Calculated properties

RbZnP3O9 [R32]; r2SCAN shifted to the HSE06 gap; refractive index in the long-wavelength limit 1.51; high-frequency dielectric constant 2.28; optical constant n at 589 nm 1.52; birefringence Δn at long wavelengths 0.020; birefringence at 589 nm 0.021; Abbe no. 79
Ba3CeMgS6 [R-3c]; r2SCAN+rVV10 shifted to the HSE06 gap; refractive index in the long-wavelength limit 2.38; high-frequency dielectric constant 5.67; optical constant n at 589 nm 2.71; birefringence Δn at long wavelengths 0.135; birefringence at 589 nm 0.302; direct absorption onset at α = 1 μm⁻¹ 2.21 eV